First-principles data

Q: What does r2SCAN ΔSCF on r2SCAN+rVV10 geometries give for an N atom (bonded to 2 C and Hf, and to Zn of the surface; one of 2 alike) of intact adsorbed Hf(NMe2)4 on hydroxylated wurtzite ZnO(0001), with 5.6 bridging OH per nm² (coverage 0.92 per nm²) (remark: not checked against measurements; the slab has an unscreened polarization field; a bond of the surface opens)?
A: The N 1s core-level shift with respect to N bound to 2 C and Hf in gas-phase Hf(NMe2)4 is -1.70 eV, the N 1s binding-energy shift excluding final-state relaxation (reference: N bonded to 2 C and Hf in the gas-phase Hf(NMe2)4 precursor) is -0.51 eV and the final-state (FS) term of the N 1s CLS vs. N coordinated by 2 C and Hf in a free TDMAH molecule is -1.19 eV.

Q: What does LDA give for a bilayer of GaSe-type GaInS2 (S-Ga-In-S from the bottom) on SnSe2 sliding from AbC AbbA to AbC BccB stacking (sites lettered from the bottom, anions in capitals, strained to a common lattice) (remark: not checked against measurements)?
A: The lattice const. is 3.712 Å, the Δ(V_vac,top − V_vac,bottom) is 18.5 mV, the 2D switchable OOP polarization (half the absolute change in dipole moment per area) is 0.082 pC/m, the energy barrier to sliding out of AbC AbbA stacking is 21.53 meV per unit cell, the sliding barrier per area out of AbC AbbA stacking is 1.804 meV/Å^2 and the sliding barrier per unit cell out of AbC BccB stacking is 14.83 meV per unit cell.

Q: What does detailed balance with unit sticking on r2SCAN+rVV10//rev-vdW-DF2 give for SiF2 adsorbed on Mo/Si-terminated tetragonal MoSi2(110) (remark: the same calculation in rev-vdW-DF2 missed its lab check on binding energies)?
A: The lg(k_des/s⁻¹) at T = 200 °C is -8.7, the lg(k_des/s⁻¹) at T = 300 °C is -4.4 and the lg(k_des/s⁻¹) at T = 400 °C is -1.4.

Q: What does HSE06 give for substitutional Se on the O site (Se_O) in monoclinic ZrO2 (on the O site with 4 Zr neighbours at a mean 2.21 Å, net spin 0 μB at charge +6 and 1 μB at charge +5, in a metastable form at charge +6) (remark: it has rearranged away from the named sites; one charge is never the lowest (negative U); an unsure charge correction)?
A: The (5+/6+) thermodynamic transition level above the valence band edge is 0.93 eV and the (5+/6+) thermodynamic transition level below the conduction band edge is 4.36 eV.

Q: What does TASK on r2SCAN geometries give for AlAs (space group F-43m) doped with 6.8×10²⁰ cm⁻³ Cd occupying 3.12% of the Al sublattice (periodic array of neutral dopants, at the undoped r2SCAN lattice, no spin-orbit coupling) (remark: not checked against measurements)?
A: The Fermi energy measured down from the top of the valence band in the dopant-free host with as many holes and a uniform neutralizing background is 0.145 eV.

Task: estimate the PBEsol on r2SCAN geometries result for Cd in an interstitial position (Cd_i) in TiSi (titanium silicide) [Pnma] (remark: not checked against measurements; it pushes an atom of Si off its site).
Answer: heat of solution of Cd from bulk cadmium 5.59 eV

Q: What does r2SCAN+rVV10 give for lone Ta adatom on a suspended 1H-MoS2 sheet, one layer thick, where the three S columns around one ring are vacant (remark: not checked against measurements; leaving the opening costs more; at its deepest site the atom has taken the place of one Mo, which it pushed off)?
A: The barrier to cross the sheet from its most stable binding site is 2.29 eV.

Task: estimate the DLPNO-CCSD(T)/CBS//B3LYP-D4 plus ωB97M-V/SMD solvation result for the aqueous-phase reaction of H2O with Si(SiH3)(OH)2-SiH3 (Si cluster model) that breaks the Si-Si bond (2 further explicit waters, in pure water, an alternative to the lowest path found, direct path with no adduct) (remark: this method missed its lab check).
Answer: ΔG‡ at 25 °C (maximum rise in G from the reactants or any prior minimum) 116.1 kJ/mol

Task: estimate the HSE06 (partly with r2SCAN force constants) + T-matrix and Boltzmann transport result for interstitial Cr in 4H-SiC [P63mc] (4H polytype, charge +1, 1 unpaired electron, no free-carrier scattering, 1e20 defects/cm³) (remark: the same calculation in r2SCAN missed its lab check on dopants that give free carriers; the defect's scattering is probably a little low; leaves out scattering by the defect's spin or reorientation).
Answer: mean phonon-defect scattering rate τ⁻¹ at a frequency of 2 THz 0.29 ns⁻¹, mean phonon-defect scattering rate τ⁻¹ at a frequency of 3 THz 1.6 ns⁻¹, mean phonon-defect scattering rate τ⁻¹ at a frequency of 4 THz 5.5 ns⁻¹, mean phonon-defect scattering rate τ⁻¹ at a frequency of 6 THz 34 ns⁻¹, mean phonon-defect scattering rate τ⁻¹ at a frequency of 8 THz 120 ns⁻¹ and mean phonon-defect scattering rate τ⁻¹ at a frequency of 12 THz 120 ns⁻¹

Task: estimate the r²SCAN result for an In atom (bonded to 5 O; 2.99 Å from the defect) at interstitial H (charge +1; as a hydroxyl; nearest metals Ga at 2.2 Å, Ga at 2.4 Å, Zn at 2.5 Å, In at 3.0 Å and In at 3.0 Å) in non-crystalline In–Ga–Zn oxide with [In]:[Ga]:[Zn] = 3:2:1 (remark: such values missed their lab check, which had only other elements; a learned potential made the glass).
Answer: nuclear quadrupole interaction constant C_Q(¹¹⁵In) 257 MHz and EFG asymmetry parameter η 0.43

Q: What does r2SCAN+rVV10//rev-vdW-DF2 give for the reaction H2O* + O* → 2 OH* on Al/Co-terminated CoAl(110) precovered with 6.6 AlCl per nm² (0.91 nm² cell) (remark: not checked against measurements; an adsorbed state may be short-lived; the slab's lower magnetic state isn't used)?
A: The energy of reaction with all species adsorbed separately is -0.47 eV.

Task: estimate the r2SCAN-D4/SMD//B3LYP-D4 with 12 explicit outer waters result for the aqueous half-reaction [Ru(NH3)3(H2O)4]⁴⁺ + e⁻ ⇌ [Ru(NH3)3(H2O)3]³⁺ + H2O (remark: the method's mean absolute error on like measurements is 0.30 V).
Answer: standard-state reduction potential referenced to SHE 1.82 V

Task: estimate the r²SCAN result for interstitial Cu at the Σ13 (510)[001] symmetric tilt grain boundary in rock-salt TiN (one solute atom per 0.91 nm²) (remark: not checked against measurements).
Answer: segregation energy at the most stable site, relative to an interstitial site in bulk TiN (negative = favourable) -7.33 eV

Q: What does r²SCAN give for an H atom (neighbours In at 1.95 Å (which has 4 O), In at 2.06 Å (5 O); nearest O at 2.77 and 2.89 Å) at an O vacancy holding two H (charge +2; as one H on metal and a hydroxyl; the missing O was bonded to 3 In and 1 Zn; nearest metals In at 2.1 Å, In at 2.3 Å, Zn at 2.3 Å, In at 2.6 Å and Ga at 3.3 Å) in non-crystalline In–Ga–Zn oxide with [In]:[Ga]:[Zn] = 4:1:1 (remark: such values missed their lab check, which had only other elements; a learned potential made the glass; the sign means little, as η is near 1)?
A: The ²H C_Q is 0.026 MHz and the EFG asymmetry parameter η is 0.93.

Q: What does r2SCAN molecular dynamics give for the recoil ejection of SiF2 from the surface of initially bare β-Si3N4(10-10), then modified (added HF: 6.8 per nm²) (kick along the outward normal to the group SiF2 as a whole, which has 2 Si-N bonds to the surface and whose Si lies 2.26 Å below the highest atom, 1.32 nm² cell at 0 K, one trajectory after a recoil of 13.9 eV)?
A: The outward normal displacement Δz of SiF2 at 8.44 fs is 0.52 Å, the outward normal displacement Δz of SiF2 at 17.39 fs is 1.00 Å, the outward normal displacement Δz of SiF2 at 30.89 fs is 1.55 Å, the outward normal displacement Δz of SiF2 at 50.39 fs is 2.02 Å, the outward normal displacement Δz of SiF2 at 80.39 fs is 2.50 Å and the outward normal displacement Δz of SiF2 at 113.39 fs is 3.02 Å.

Q: What does LAK on r2SCAN geometries give for an O atom (bonded to 1 Ga and 3 Zn at 1.88 to 2.08 Å) in amorphous In-Ga-Zn oxide (In:Ga:Zn = 1:1:2) (defect-free, quenched sample 8) (remark: such values missed their lab check; a learned potential made the glass)?
A: The ¹⁷O QCC (C_Q) is -3.99 MHz.

Q: What does r2SCAN on HSE06 geometries give for the Ga–vacancy complex (Ga_Al–v_Al) in wurtzite AlN (charge 0, spin 3/2, about Cs symmetry, nucleus: N with 3 Al at 1.86 Å, 3.37 Å from the atom with the most spin) (remark: in a test radical the isotropic part was over 25% off the all-electron value)?
A: The ¹⁴N isotropic hyperfine coupling constant is 14.8 MHz and the nitrogen-14 anisotropic hyperfine parameter (A∥ − a)/2 is 8.90 MHz.

Task: estimate the HSE06 (partly with r2SCAN force constants) + T-matrix and Boltzmann transport result for C in an interstitial position (C_i) in rock-salt MgO (charge +4, no free-carrier scattering, 1e20 defects/cm³) (remark: the same calculation in r2SCAN missed its lab check on dopants that give free carriers; the defect's scattering is probably a little low).
Answer: lattice thermal conductivity κL at 200 K 46.3 W m⁻¹ K⁻¹, lattice thermal conductivity κL at 400 K 26.5 W m⁻¹ K⁻¹ and lattice thermal conductivity κL at 600 K 18.6 W m⁻¹ K⁻¹

Q: What does LAK on r2SCAN geometries give for a Ga atom (bonded to 6 O; 3.82 Å from the defect) at an O vacancy holding one H (charge +1; as H on metal; the missing O was bonded to 3 Ga; nearest metals Ga at 1.7 Å, Ga at 1.9 Å, Ga at 2.8 Å, Ga at 2.9 Å and Ga at 3.2 Å) in amorphous Ga2O3 (remark: such values missed their lab check; a learned potential made the glass)?
A: The ⁷¹Ga quadrupolar coupling constant C_Q is 21.4 MHz.

Task: estimate the r2SCAN ΔSCF result for C on Al's site next to Ca on Al's site in α-Al2O3 [R-3c] (charge 0, atom: Ca with 6 O at 2.06 to 2.32 Å and 1 C at 2.99 Å, part of the defect) (remark: such values missed their lab check, which had only other elements).
Answer: Ca 2p core-level binding energy shift relative to substitutional Ca on the Al site in charge state -1 0.93 eV, Ca 2p BE shift due to initial-state effects, relative to the Ca-on-Al defect at q = -1 0.95 eV and Ca 2p XPS shift due to final-state effects (referenced to calcium substituting for aluminum in the -1 charge state) -0.02 eV

Q: What does RPBE//r2SCAN+rVV10 give for the reaction Cu* + HCl(g) + TMEDA(g) → Cu vacancy holding 1 H + CuCl(TMEDA)(g) (TMEDA = tetramethylethylenediamine) at a top Cu atom (originally bonded to 1 O) on bare Cu2O(111) (1.24 nm² cell) (remark: not checked against measurements; its electronic state is in doubt)?
A: The energy of the overall reaction per atom removed is -0.79 eV.

Task: estimate the TASK on r2SCAN geometries result for diamond-cubic Ge (Fd-3m) with 3.12% of its atoms replaced by Ti (1.4×10²¹ cm⁻³) (periodic array of neutral dopants, at the undoped r2SCAN lattice, no spin-orbit coupling, conduction band edge taken at L) (remark: not checked against measurements).
Answer: Γ-valley energy relative to the conduction band minimum in the undoped host -0.077 eV, change in Γ-valley energy upon doping, measured from the conduction band edge 0.114 eV and energy of the Δ valley (0.81 of the way from Γ to X) above the conduction band minimum in the undoped host 0.439 eV

Q: What does ωB97X-D3(BJ) give for the entrance-channel complex of the gas-phase Ru(CO)3 + HBr → RuHBr(CO)3 oxidative addition (singlet)?
A: The Br–H distance (bond broken in the reaction) is 1.43 Å, the Mayer bond order of the Br–H bond broken in the reaction is 0.94, the distance between the Ru and Br atoms that become bonded in the reaction is 2.56 Å, the MBO(Ru–Br) for the bond formed during the reaction is 0.38, the distance between the Ru and H atoms that become bonded in the reaction is 3.22 Å and the MBO(Ru–H) for the bond formed during the reaction is 0.00.

Task: estimate the r2SCAN+rVV10//rev-vdW-DF2 result for MoO2I2* + B* → MoO2I* + BI* on Mo(321) predosed to 16.2 B per nm² (1.11 nm² cell) (remark: the same calculation in rev-vdW-DF2 missed its lab check on clean surfaces' barriers; it may split as it lands; the search may have missed a lower arrangement of the layer).
Answer: energy barrier measured from the isolated adsorbed reactants 0.80 eV